Computed values

Pb substituting for Ti in TiSi2 (P3212) (1 in 9) was studied in r²SCAN, where its substitution energy E_sub equals 5.28 eV.
Within GGA-PBEsol, Pd3AuSn (C2/c, No. 15) is found to have a density of states N(E) averaged over approximately E_F ± 0.2 eV of 0.414 states/eV per atom, a Voigt–Reuss–Hill shear modulus of 34.78 GPa, a polycrystalline Young's modulus (Hill) of 97.80 GPa, a Poisson's ratio ν_H in the Hill approximation of 0.406, a polycrystalline longitudinal sound velocity of 4.086 km/s and a polycrystalline transverse sound velocity of 1.626 km/s.
Neutral C_i in Ba3Ta2O7 (I4/mmm, No. 139) (24 atoms/cell) was studied in GGA-PBEsol, where its density of states N(E) averaged over approximately E_F ± 0.4 eV equals 0.218 states/eV per atom.
Within HISS, SrPdAuSi2 (I-4m2, No. 119) is found to have a computed band gap of 0.00 eV.